DFT results

rhombohedral UInBr₆ (#148) by HSE => computed band gap 1.75 eV
tetragonal VInMgO₄ (#76) by HSE => computed band gap 2.95 eV
cubic CrCs₂F₆ (#225) by HSE => computed band gap 3.28 eV
Rb2CoBr5 (Pmmm) by r2SCAN+U+rVV10 => computed band gap 0.00 eV
orthorhombic BiCa₃P (#62) by HSE => computed band gap 1.45 eV
Zn2CrO4 (Imma) by HSE => computed band gap 1.22 eV
tetragonal U₂MnO₂Se₃ (#139) by HSE => computed band gap 0.00 eV
triclinic Cr₈FeMg₃O₁₆ (#1) by HSE => computed band gap 3.24 eV